| crystal | theory | work of separation W_sep [J/m2] | closest atomic contact across the interface [angstrom] | work function of TiRe minus that of W [eV] |
|---|---|---|---|---|
| Pm-3m TiRe(100) on Pm-3n W(100) | r2SCAN+rVV10 | 6.42 | 2.52 | -0.454 |